First-principles data

monoclinic N3Ta5W in Cm, #8 (-3% (100) biaxial strain) was studied in DFT (r2SCAN), where its theoretical bandgap equals 0.00 eV.
Within rSCAN, cubic O8Si3Ti in P-43m, #215 is found to have a theoretical bandgap of 3.19 eV.
Within DFT-LDA, tetragonal O2SnZn in P4/nmm, #129 is found to have a theoretical bandgap of 1.27 eV.
LaYSc2O6 in P4/mmm was studied in DFT (PBE), where its theoretical bandgap equals 2.51 eV.
cubic AlCNi3 in Pm-3m, #221 (cell parameters taken from MgCNi3) was studied in DFT (PBE), where its theoretical bandgap equals 0.00 eV.
Within DFT (PBE), hexagonal ordered In0.5Ga0.25Al0.25O in P-6m2, #187 is found to have a theoretical bandgap of 0.00 eV.
trigonal MgO6Zn5 in P3m1, #156 was studied in HSE06@PBE, where its theoretical bandgap equals 2.81 eV.
orthorhombic GeNbSi3W in Amm2, #38 (+1.2% (100) biaxial strain) was studied in rev-vdW-DF2, where its theoretical bandgap equals 0.00 eV.